First-principles data

Calculations on a sheet of In6S2SeTe3 with PBE0@PBE (remark: doubtful) yield a conduction band minimum below the vacuum level of 3.6 eV.

Calculations on the (110) surface of TiCo2Mn (Fm-3m) (6.0 Å film) with DFT-LDA yield a work function of 4.8 eV.

With DFT (PBE), we obtain for TiNbC2 (R-3m) a DOS near E_F (about ±0.4 eV) of 0.319 states/eV per atom.

With r2SCAN meta-GGA, we obtain for the neutral V_Co defect in CoPdTe4 (P2/m) (24-atom supercell) a DOS near E_F (about ±0.4 eV) of 0.410 states/eV per atom.